{"compound": "Y6Cu5Al", "space_group": "Cmmm", "method": "r2SCAN meta-GGA", "mean Y Bader volume [Å3]": 16.9, "mean Cu Bader volume [Å3]": 25.3, "mean Al Bader volume [Å3]": 27.8}
{"compound": "Ga3PtRh2", "space_group": "P-3m1", "method": "r2SCAN meta-GGA", "mean Rh Bader volume [Å3]": 16.3, "mean Pt Bader volume [Å3]": 18.8, "mean Ga Bader volume [Å3]": 10.8}